Calculated properties

compound & space group & case & functional & remark & result \\
\hline
Sr5Si2N6 & C2/c & - & r²SCAN+SOC & - & ratio of electrical conductivity to relaxation time along the highest-conductivity axis at 900 K without doping 7.5e-05 ×10¹⁸ per Ω m s; intrinsic conductivity per relaxation time σ/τ at 900 K along the second most conductive axis 7.1e-05 ×10¹⁸ per Ω m s; intrinsic conductivity per relaxation time σ/τ at 900 K along the least conductive axis 5.9e-05 ×10¹⁸ per Ω m s \\
rutile TiO2 & - & C_i & r²SCAN with HSE06 band edges & - & (4+/3+) charge transition level above the VBM 3.11 eV; (4+/3+) charge transition level below the CBM 0.27 eV \\
La-Ni-Au-Zn compound La2NiAuZn & P2_1/m, No. 11 & - & DFT-r2SCAN & - & principal EFG component V_zz at the Au site 21.7 ×10²¹ V/m²; (V_xx − V_yy)/V_zz at the Au site 0.37 \\
BaHI3O9 & P2_1/c, No. 14 & V_H, reservoirs: phases into which the host would decompose & r²SCAN with HSE06 band edges & - & defect formation energy ΔH_D,q (q = +1, E_F = E_V) 0.06 eV \\
Fe-Ni-Al compound FeNiAl2 & Fm-3m, No. 225 & - & r²SCAN+SOC & - & μ_orb of Fe (spins ∥ c) 0.031 Bohr magnetons; Fe orbital moment for magnetization along the a axis 0.029 Bohr magnetons \\
AuIn8Bi2 & C2/m & - & DFT-r2SCAN & - & principal EFG component V_zz at the Au site -5.36 ×10²¹ V/m²; (V_xx − V_yy)/V_zz at the Au site 0.84; abs(C_Q) for Au 70.9 MHz; highest pure quadrupole resonance frequency of gold 39.4 MHz \\
AuTe2I & Pmma, No. 51 & positive charge carriers (holes) & r²SCAN+SOC & The undoped crystal's own electrons and holes change the coefficient by 10 μV/K or more up to 10²⁰ per cm³ at 300 K, up to 10²⁰ at 600 K and up to 10²⁰ at 900 K, and the second set's often at heavier doping and lower temperature too. Those values hang on the overlap, and on giving electrons and holes the same relaxation time. r2SCAN can close a real gap. HSE06 gives these bands no gap & S at carrier concentration 1e+19 cm⁻³ and T = 300 K 1 μV/K; S at carrier concentration 1e+20 cm⁻³ and T = 300 K 8 μV/K \\
CaGe2 & P-3m1 & - & r²SCAN+SOC & The undoped crystal's own electrons and holes change the coefficient by 10 μV/K or more up to 10²⁰ per cm³ at 300 K, up to 10²⁰ at 600 K and up to 10²⁰ at 900 K, and the second set's often at heavier doping and lower temperature too. Those values, of which some even have their sign reversed, hang on the overlap, and on giving electrons and holes the same relaxation time. r2SCAN can close a real gap. HSE06 gives these bands no gap & undoped thermopower at 300 K with ∇T along c -25 μV/K; undoped thermopower at 600 K with ∇T along c -28 μV/K; undoped thermopower at 900 K with ∇T along c -13 μV/K \\